DFT results

With r2SCAN meta-GGA, we obtain for BaRh2 [Fd-3m] an occupation n_5p per Ba atom of 5.9, a centroid of the occupied Ba 5p PDOS (EF = 0) of -12.80 eV, an occupation n_4d per Rh atom of 8.5 and a centroid of the occupied Rh 4d PDOS (EF = 0) of -1.76 eV.

With r2SCAN meta-GGA, we obtain for Ca3La3Ge4 [Amm2] an occupation n_5d per La atom of 2.3, a centroid of the occupied La 5d PDOS (EF = 0) of -1.49 eV, an occupation n_4f per La atom of 0.1, a centroid of the occupied La 4f PDOS (EF = 0) of -1.05 eV, an occupation n_4s per Ge atom of 1.5 and a centroid of the occupied Ge 4s PDOS (EF = 0) of -7.87 eV.

With r2SCAN+rVV10, we obtain for Sb₆O₅F₈ [P1] an occupation n_5s per Sb atom of 1.6, a Sb 5s-band center vs. VBM (occupied states) of -5.71 eV, an occupation n_5p per Sb atom of 1.4, a Sb 5p-band center vs. VBM (occupied states) of -3.65 eV, an occupation n_2p per O atom of 5.0 and an O 2p-band center vs. VBM (occupied states) of -2.99 eV.

Calculations on CaIn₃Sn [Cmcm] with r2SCAN meta-GGA yield an occupation n_5p per Sn atom of 3.0 and a centroid of the occupied Sn 5p PDOS (EF = 0) of -2.55 eV.